Calculated properties

EAM (force field) gives the (001) facet of AgAl8 in I4/mmm, no. 139 (8.0-Å-thick slab) a surface energy of 0.9 J/m2.
PBEsol predicts that the (101) facet of TiTa4Nb5 in P4/mmm, no. 123 (9.6-Å-thick slab) has a surface energy of 2.6 J/m2.
PBEsol predicts that the (100) facet of CaFeNiSi2 in I-4m2, no. 119 (5.8-Å-thick slab) has a surface energy of 1.9 J/m2.
r2SCAN predicts that the (010) facet of Ca2ZnNAs in P21/m, no. 11 (5.7-Å-thick slab) has a surface energy of 1.1 J/m2.
r2SCAN predicts that the (110) facet of Zr6C5 in C2/m, no. 12 (14.2-Å-thick slab) has a surface energy of 2.5 J/m2.
PBEsol gives the (110) facet of HfPd2In in P4/mmm, no. 123 (7.1-Å-thick slab) a surface energy of 1.3 J/m2.
r²SCAN+SOC predicts that the (100) surface of MgZr3 in Pmmn (10.3 Å film) has a surface energy of 1.5 J/m2.
r²SCAN+rVV10 gives the (100) surface of CaTiN2 in Pmmn (7.2 Å film) a surface energy of 1.5 J/m2.
EAM (force field) gives the (11-20) facet of L11-ordered AuCu (12.7-Å-thick slab) a surface energy of 1.7 J/m2.
r2SCAN predicts that the (001) surface of Sc6FeZn5 in Immm (13.7 Å film) has a surface energy of 1.4 J/m2.
SevenNet-0 (machine-learned potential) predicts that the (110) surface of Pt3Au in Pmmm (6.9 Å film) has a surface energy of 1.4 J/m2.
LDA gives the (10-10) facet of Sc3ZnGa3Ge2 in P-62m, no. 189 (17.6-Å-thick slab) (remark: doubtful: it includes the strain energy of another functional's geometry) a surface energy of 1.2 J/m2.